With r2SCAN+rVV10, we obtain for Cs2Na2ZnAs2 (space group R-3m, rhombohedral) an electron mass (in the ab plane) of 0.24 m_e and an electron mass (along c) of 0.36 m_e.